Calculated properties

Within vdW-DF-cx, the (10-10) surface of Mg3N2 (P63/mmc) (12.0 Å film) is found to have an ionization energy of 3.49 eV.
Within DFT (r2SCAN), the (11-20) facet of Li₂Ba₂SbBi (P-6m2) (12.3 Å film) is found to have an ionization energy of 3.38 eV.
Within DFT (r2SCAN), the (001) facet of SiSn (Fmmm) (16.4 Å film, hydrogen-capped) is found to have an ionization energy of 4.08 eV.
The (010) facet of Al₃InAs₃Sb (Cm) (8.3 Å film) was studied in hybrid DFT (HSE06), where its ionization energy equals 5.61 eV.
The (100) facet of CaK₂Br₄ (C2/m) (6.1 Å film) was studied in hybrid DFT (HSE06), where its ionization energy equals 6.76 eV.
The (001) facet of MgBaS₂ (Pmmn) (9.4 Å film) was studied in HISS, where its ionization energy equals 5.33 eV.
A freestanding sheet of HfTeHI (R3m) (1 layer) was studied in HSE06+D3(BJ) (remark: doubtful), where its ionization energy equals 4.61 eV.
Within DFT (r2SCAN), the (101) facet of AgLaF₄ (P4/mmm) (6.6 Å film) is found to have an ionization energy of 6.28 eV.